{"compound": "bare, unpassivated (110) In0.5Ga0.5As", "system": "surface As atom (bonded to H, 2 Ga and In; 0.6 Å below the adsorbate-free surface's top heavy atom) beside reacted HBr (split into Br (on In) and H (on As)), coverage 0.69 per nm²", "method": "r2SCAN ΔSCF on r2SCAN+rVV10 geometries", "remark": "its lab check passed, but had no case like this; the alloy is an ordered stand-in; other products may be lower", "core-level As 3d5/2 binding-energy shift (relative to the substrate's own line) [eV]": 0.74, "initial-state part of the As 3d5/2 shift (relative to the substrate's own line) [eV]": 0.42, "final-state (screening) part of the As 3d5/2 shift (relative to the substrate's own line) [eV]": 0.32}